Task: estimate the DFT-r2SCAN result for a (101)-oriented defect chalcopyrite CdAl$_{2}$Te$_{4}$ surface.
Answer: surface formation energy 0.45 J m-2

Task: estimate the DFT-r2SCAN result for a (100)-oriented Ba$_{5}$Ta$_{2}$O$_{10}$ surface in Cmc2$_{1}$.
Answer: surface formation energy 0.69 J m-2

Q: What does DFT-r2SCAN give for a (010)-oriented Nb$_{5}$Ge surface in Cmmm?
A: The surface formation energy is 1.85 J m-2.

Q: What does DFT-r2SCAN give for a (21-30)-oriented Hf$_{6}$NiAl$_{2}$ surface in P-62m (spin-restricted)?
A: The surface formation energy is 2.11 J m-2.

Q: What does DFT-r2SCAN give for a (010)-oriented Ba$_{2}$GeTe$_{4}$ surface in P2$_{1}$/m?
A: The surface formation energy is 0.24 J m-2.

Q: What does DFT-r2SCAN give for a (11-21)-oriented SmPdZn surface in P-62m?
A: The surface formation energy is 1.12 J m-2.

Task: estimate the DFT-r2SCAN result for the (321) surface of Sc3TaRu4 in Im-3m.
Answer: surface formation energy 2.48 J m-2

Task: estimate the DFT-r2SCAN result for a (211)-oriented brownmillerite Ba$_{2}$In$_{2}$O$_{5}$ surface.
Answer: surface formation energy 1.03 J m-2

Q: What does r²SCAN+rVV10 give for a (22-1)-oriented Mg$_{3}$Te$_{2}$S surface in Cc?
A: The surface formation energy is 0.64 J m-2.

Q: What does DFT-r2SCAN give for the (0001) surface of FeZrSbO6 in P312?
A: The surface formation energy is 1.54 J m-2.

Q: What does DFT-r2SCAN give for the (110) surface of Sr2Cu5Al5 in Cmmm?
A: The surface formation energy is 1.06 J m-2.

Q: What does DFT-r2SCAN give for a (210)-oriented Tm$_{2}$In$_{3}$ surface in P4/m?
A: The surface formation energy is 0.96 J m-2.

Task: estimate the r²SCAN+rVV10 result for a (011)-oriented Sn$_{2}$P$_{2}$Se$_{6}$ surface in P2$_{1}$/c.
Answer: surface formation energy 0.22 J m-2

Q: What does DFT-r2SCAN give for the (101) surface of Li5NbO5 in C2/m?
A: The surface formation energy is 0.89 J m-2.

Task: estimate the DFT-r2SCAN result for a (100)-oriented CdIn$_{5}$O$_{8}$ surface in F-43m.
Answer: surface formation energy 0.79 J m-2

Task: estimate the DFT-r2SCAN result for a (001)-oriented Ba$_{6}$PtCu surface in Amm2.
Answer: surface formation energy 0.28 J m-2

Task: estimate the DFT-r2SCAN result for a (120)-oriented InGa$_{2}$AlO$_{6}$ surface in Pna2$_{1}$.
Answer: surface formation energy 1.58 J m-2

Task: estimate the DFT-r2SCAN result for a (0001)-oriented Ti$_{2}$CH surface in R-3m.
Answer: surface formation energy 1.35 J m-2

Q: What does DFT-r2SCAN give for a (100)-oriented Lu$_{4}$SiSe$_{3}$ surface in I4/mmm?
A: The surface formation energy is 0.68 J m-2.

Task: estimate the DFT-PBEsol result for the (11-21) surface of SrCo2In9 in P6/mmm (no spin).
Answer: surface formation energy 0.81 J m-2

Task: estimate the DFT-r2SCAN result for a (111)-oriented Heusler Ru$_{2}$FeSi surface.
Answer: surface formation energy 3.00 J m-2

Q: What does DFT-r2SCAN give for the (100) surface of NaLu2F7 in Cmm2?
A: The surface formation energy is 0.49 J m-2.

Task: estimate the DFT-r2SCAN result for a (310)-oriented AgZnGaSe$_{3}$ surface in C222$_{1}$.
Answer: surface formation energy 0.35 J m-2

Q: What does r²SCAN+rVV10 give for a (0001)-oriented Y$_{8}$CN$_{3}$ surface in R-3m?
A: The surface formation energy is 1.19 J m-2.

Q: What does DFT-r2SCAN give for a (0001)-oriented Ra$_{5}$Ta$_{4}$O$_{15}$ surface in P-3m1?
A: The surface formation energy is 0.58 J m-2.

Task: estimate the r²SCAN+rVV10 result for a (011)-oriented Rb$_{3}$SbSe$_{4}$ surface in Pnma.
Answer: surface formation energy 0.27 J m-2

Q: What does DFT-r2SCAN give for a (151)-oriented SrAgGe$_{2}$ surface in Cmcm?
A: The surface formation energy is 0.73 J m-2.

Q: What does r²SCAN+rVV10 give for a (112)-oriented HgC$_{4}$F$_{6}$ surface in P-1?
A: The surface formation energy is 0.14 J m-2.

Task: estimate the DFT-r2SCAN result for a (121)-oriented orthorhombic perovskite NdGaO$_{3}$ surface.
Answer: surface formation energy 1.34 J m-2

Q: What does DFT-r2SCAN give for a (11-20)-oriented Y$_{2}$W$_{2}$O$_{7}$ surface in R3m?
A: The surface formation energy is 1.39 J m-2.

Q: What does DFT-r2SCAN give for a (011)-oriented LiNd$_{2}$OsO$_{6}$ surface in P2$_{1}$/c?
A: The surface formation energy is 1.12 J m-2.

Task: estimate the DFT-r2SCAN result for the (101) surface of Y2Rh3Ga5 in Ibam.
Answer: surface formation energy 1.34 J m-2